First-principles data

formula & space group & system & functional & remark & ΔEf [eV] \\
\hline
CoNiSi4 & R-3m & Ni_Si× (10-fold site), 24-atom supercell, referenced to the pure elements & WC & doubtful: it includes the strain energy of another functional's geometry & 1.14 \\